First-principles data

Calculations on a cadmium dopant on a palladium site (Cd_Pd) (next to 12 Pd) in TiPd₇ in C2/m (1 in 28) with DFT (r2SCAN) yield a substitution energy of -0.91 eV.
Calculations on the (100) surface of Ti2W2CN in I-4m2 (4.2 Å film) with DFT (r2SCAN) yield a surface energy per unit area of 2.11 J m-2.
With DFT (r2SCAN), we obtain for a (001)-oriented slab of AuIn (about 13 Å thick, with Pd for the outermost In) a computed energy band gap of 0.00 eV.
Calculations on the (112̄0) face of LiAgC₂ in P6̄m2 (5.6 Å film) with HLE16 yield an E_vac − E_CBM of 3.69 eV.
Calculations on a neutral Mn vacancy in KMnCl3 in I4/mcm (30-atom cell) with DFT (r2SCAN) (remark: doubtful) yield a computed widest DOS gap near the Fermi level E_F of 0.949 eV.
Calculations on the (001) face of RhNi₄Cu₄ in I4/mmm (3.5 Å film) with DFT (r2SCAN) yield a net magnetic moment μ of 0.44 Bohr magnetons per atom.
With hybrid DFT (HSE06), we obtain for a neutral platinum-on-silicon antisite defect (Pt_Si) (site 1 of 2) in Ti₂Pt₂GeSi in R3m (48-atom cell, from the pure elements) (remark: doubtful: it includes the strain energy of another functional's geometry) a formation enthalpy of 2.88 eV.
With DFT (r2SCAN), we obtain for a hafnium dopant on a niobium site (Hf_Nb) in NbPd₂Al₃ in P4/mmm (1 in 4) a substitution energy of -0.22 eV.